Q: What does r2SCAN give for BaCoN in Pnma, orthorhombic?
A: The electron effective mass me* along the b direction is 0.22 mₑ, the conduction-band effective mass along a is 0.53 mₑ and the electron effective mass along c is 0.57 mₑ.